Simulation summary

formula; symmetry; system; method; E(compound) − E(competing-phase mixture) in DFT-LDA [meV per atom]
Ti2NiB2; Cmmm, no. 65; compare: mixture; LDA against the same mixture relaxed again; 33
Fe2Be17; R-3m, no. 166; compare: mixture; LDA against the same mixture relaxed again; -33